First-principles data

1. amorphous InGaZnO$_4$ generated with a cooling rate of 3 K/ps, O atom (bonded to 2 In and 2 Ga; to 1 In and 2 Ga without the defect; 3.20 Å from the defect) at an O vacancy (charge +2; the missing O was bonded to 1 In, 1 Ga and 1 Zn; nearest metals Ga at 2.2 Å, In at 2.3 Å, Zn at 2.3 Å, Zn at 2.7 Å and Zn at 3.2 Å): LAK on r2SCAN geometries (remark: such values missed their lab check; a learned potential made the glass; the sign means little, as η is near 1) quadrupole coupling C_Q of ¹⁷O 2.55 MHz
2. gaseous RuHF3, name: trifluorohydridoruthenium: r2SCAN-D4//ωB97X-D3(BJ) (remark: a ground state's spin is unsure) electronic energy of the triplet relative to the singlet -0.10 eV
3. conversion of the ring species cyclo[CH$_2$CH$_2$CH$_2$CHCH]* to cyclo[CH$_2$CH$_2$CHCHCH]* with release of H* onto Ni/Si-terminated NiSi(111): harmonic transition-state theory on optB88-vdW//rev-vdW-DF2 (remark: the same calculation in rev-vdW-DF2 missed its lab check on barriers) log10 of the forward rate constant in s⁻¹ (200 °C) 2.3, log10 of the forward rate constant in s⁻¹ (300 °C) 4.3, log10 of the forward rate constant in s⁻¹ (400 °C) 5.7, log10 of the backward rate constant in s⁻¹ (300 °C, per site at unit coverages) -1.3, log10 of the reaction probability per collision from the gas (300 °C) 0.0
4. oxygen outdiffusion at the silicon-terminated (111) surface of C54 TiSi$_2$, axes a < b < c, the most weakly bound atom of an adsorbed layer of 10.3 O atoms/nm² (7 per cell), with the others left on the surface, from its most stable site 2.15 to 4.3 Å deep to that up to 2.15 Å deep: RPBE + harmonic transition-state theory on rescaled rev-vdW-DF2 geometries and vibrations (remark: not checked against measurements; the clean surface is partly reconstructed; rough, as the saddle is mainly a motion of other atoms) log10 of the rate constant in s⁻¹ (200 °C) 11.3, log10 of the rate constant in s⁻¹ (300 °C) 11.6, log10 of the rate constant in s⁻¹ (400 °C) 11.8
5. TiN(100) (clean surface), reaction [C2H2N3]* + MoO2Cl2 → Cl* + [C2H2N3]MoO2Cl* at a full inhibitor layer of 1,2,4-triazole (bound by triazole → C2H2N3* + ½ H2; 5.6 per nm²), less one molecule per cell,, 1.78 nm² surface unit cell, gas-phase pressure of 10 Pa: transition-state theory on rev-vdW-DF2//r2SCAN+rVV10 (remark: not checked against measurements; in the adsorbed product the ligand only bridges to the surface; the product can fall back, so it assumes a further step that takes 1 s; with estimated vibrations) log10 of the net rate per site in s⁻¹, ignoring competing reactions (250 °C) -0.8, log10 of the net rate per site in s⁻¹, ignoring competing reactions (400 °C) -1.1, log10 of the net rate per site in s⁻¹, ignoring competing reactions (550 °C) -2.6
6. a-In-Ga-O (cation ratio In:Ga = 3:1), O atom (neighbours Ga at 1.88 Å (which has 4 O), Ga at 1.94 Å (5 O), In at 2.12 Å (5 O); 2.93 Å from the defect) at an O vacancy (charge 0; the missing O was bonded to 3 In and 1 Ga; nearest metals Ga at 1.6 Å, In at 1.9 Å, In at 2.4 Å, In at 2.5 Å and In at 3.7 Å), smeared by 1 eV, energy axis anchored to the peak position measured for ZnO: r2SCAN with half a core hole (remark: such values missed their lab check; a learned potential made the glass) onset of the O K-edge absorption (where the cross-section reaches 0.25 Mb) 531.25 eV, centroid of the O K-edge absorption (over 528 to 548 eV) 539.35 eV, peak energy of the O K-edge absorption (1st of 5 peaks) 532.9 eV, peak energy of the O K-edge absorption (2nd of 5 peaks) 534.8 eV, peak energy of the O K-edge absorption (3rd of 5 peaks) 539.6 eV, peak energy of the O K-edge absorption (4th of 5 peaks) 541.4 eV
7. the gas-phase dissociative ionization e⁻ + SOCl → SCl + O⁺ + 2 e⁻: B2GP-PLYP-D3(BJ)//ωB97X-D3(BJ) (remark: not checked against measurements) thermochemical threshold energy at 0 K 18.35 eV
8. polar orthorhombic ZrO$_2$ (space group 29) with a cation-site Ti fraction of 6.25%, (001)-oriented film at +2% biaxial strain, single Zr$_{30}$Ti$_2$O$_{64}$ special quasirandom structure: r2SCAN+rVV10 mean Bader charge of Ti 2.35 e, mean Bader charge of Zr 2.69 e, mean Bader charge of O -1.33 e
9. reaction CoCl(OH)(g) + e⁻ → CoCl⁺(g) + OH(g) + 2e⁻: ωB97M-V//ωB97X-D3(BJ) (remark: not checked against measurements) thermochemical threshold energy at 0 K 12.79 eV
10. clean (0001) face of Al$_2$O$_3$ in the alpha phase, surface Al atom (bonded to 6 O; 0.7 Å below the adsorbate-free surface's top heavy atom) beside reacted SiCl4 (split into Cl3Si (on Al and O) and Cl (on Al)), areal coverage of 0.73 per square nanometer: PBEsol ΔSCF on r2SCAN+rVV10 geometries (remark: its lab check passed, but had no case like this; other products may be lower) core-level Al 2p3/2 binding-energy shift (relative to the substrate's own line) 0.18 eV
11. wurtzite ZnO with Be on 4.17% of the cation sites, stress-free, one quasi-random Zn46Be2O48 cell: PBEsol (remark: not checked against measurements) lattice constant a 3.205 Å, lattice constant c 5.178 Å
12. H loss from SiH$_2$Br* to give SiHBr* and H* on the Si-terminated (210) facet of TiSi (axis convention b < c < a): RPBE//rev-vdW-DF2 activation barrier from the adsorbed reactant 0.36 eV
13. CoCp(CO)2 adsorbed on bare Rh(111), coverage 1.01 per nm², intact: r2SCAN+rVV10 (remark: this method missed its lab check; at best metastable, as a reacted form is lower in r2SCAN+rVV10) adsorption energy (negative if bound) -3.29 eV
14. Si3Ge (P-4m2) with Te on 12.5% of the Ge sites (1.5×10²¹ cm⁻³), ordered alloy, periodic array of neutral dopants, at the undoped r2SCAN lattice, no spin-orbit coupling: TASK on r2SCAN geometries (remark: not checked against measurements) shift of the valence band edge on doping (aligned at the host's cores) -0.188 eV, spectral weight kept by the valence band edge 96 %, share of the valence band edge on Te 5.2 %, shift of the conduction band edge on doping (aligned at the host's cores) -0.648 eV, spectral weight kept by the conduction band edge 79 %, share of the conduction band edge on Te 11 %
15. EtOH adsorbed on Si(111), with one H on each top Si atom, molecular adsorption, coverage 0.87 nm⁻²: RPBE-D3//r2SCAN+rVV10 (remark: not checked against measurements) adsorption energy (negative if bound) -0.21 eV
16. perovskite (SrTiO$_3$)_4 cell with Gd occupying 2 of the Sr positions and 1 more left vacant, Pm-symmetry configuration, lowest in energy of those found, stress σ = 0: r2SCAN+rVV10 (remark: not checked against measurements) effective coordination number of Sr 8.9, largest displacement of Sr from its ideal site 0.09 Å, mean bond length of Ti 1.940 Å, shortest bond of Ti 1.815 Å, effective coordination number of Ti 5.6, largest displacement of Ti from its ideal site 0.16 Å
17. bare Ru(0001) slab, (cyclopentadienyl)tris(dimethylamido)hafnium adsorbed on a full inhibitor layer of pyridine (bound by pyridine → pyridine*; 2.5 per nm²), 1.57 nm² surface unit cell, gas-phase pressure of 10 Pa: transition-state theory on rev-vdW-DF2//r2SCAN+rVV10 (remark: not checked against measurements; with estimated vibrations) log10 of the equilibrium fractional coverage by the intact molecule, ignoring reactions (250 °C) -8.3
18. reaction TeI$_4$(g) → TeI$_3$(g) + I(g): ωB97M-V//ωB97X-D3(BJ) (remark: not checked against measurements) bond dissociation energy at 0 K 0.95 eV
19. (001) twin interface in monoclinic HfO$_2$: HSE06 (remark: from thin grains and few k-points, so it can be tenths of an eV off; may depend on the cell's size) theoretical band gap 5.90 eV, highest occupied level relative to the bulk valence band maximum -0.07 eV, lowest empty level relative to the bulk conduction band minimum 0.15 eV
20. amorphous SiO2 on amorphous InGaZnO4, O atom (bonded to 1 H at 0.98 Å, 1 Zn at 2.09 Å and 2 In at 2.23 to 2.26 Å; bonded to the added H; 2.5 Å into the amorphous InGaZnO4 from the interface) at a Ga vacancy with added H (charge -2; 2.9 Å into the amorphous InGaZnO4 from the interface) in a stack: r2SCAN ΔSCF on HSE06 geometries (remark: atoms' shifts narrowly missed their lab check; one small model of the interface; includes a wider rearrangement of the stack) core-level O 1s binding-energy shift (relative to the same atom without the defect) 0.62 eV
21. ZrCl$_4$ on W(110) precovered with 0.5 ML O in threefold hollow sites, (2×1) cell, molecular adsorption, coverage 0.88 nm⁻²: rev-vdW-DF2 (remark: not checked against measurements; at best metastable, as a reacted form is lower in r2SCAN+rVV10) adsorption energy (negative if bound) -1.92 eV
22. one Fe atom on free-standing monolayer GaSe with one Se vacancy in the upper face: RPBE on r2SCAN+rVV10 geometries (remark: the same calculation in r2SCAN+rVV10 missed its lab check) binding energy (at its deepest site, against the free atom, positive if bound) 3.86 eV, energy relative to the free atom (at the transition state for passing through) -1.41 eV, energy relative to an adatom on the pristine sheet (at its deepest site) -3.48 eV, energy relative to an adatom on the pristine sheet (at the transition state for passing through) -1.03 eV
23. zinc-blende AsGa (space group F$\bar{4}$3m), magnesium at an interstitial site (Mg$_\text{i}$), +2 charge state, 1 × 10²⁰ defects per cm³, excluding phonon scattering by free carriers: r2SCAN + T-matrix and Boltzmann transport (remark: this method missed its lab check on dopants that give free carriers; the defect's scattering is probably a little low) lattice thermal conductivity at 300 K (free paths limited by boundaries to 20 nm) 5.41 W/(m K), lattice thermal conductivity at 300 K (free paths limited by boundaries to 100 nm) 11.0 W/(m K), lattice thermal conductivity at 300 K (free paths limited by boundaries to 1000 nm) 20.7 W/(m K)
24. β-Si$_3$N$_4$(0001) surface with 6.0 NH$_2$ and 6.0 NH groups per nm², C atom (in C2H6Ga; bonded to 3 H and Ga; one of 2 alike) of the adsorbed product of the step N-H* + GaMe3 → N-GaMe2* + CH4, areal coverage of 0.67 per square nanometer: HSE06 ΔSCF on r2SCAN+rVV10 geometries (remark: its lab check passed, but had no case like this; the product may have lower forms) core-level C 1s binding energy (from the vacuum level of the adsorbate-free surface, calibrated to one measured line) 288.51 eV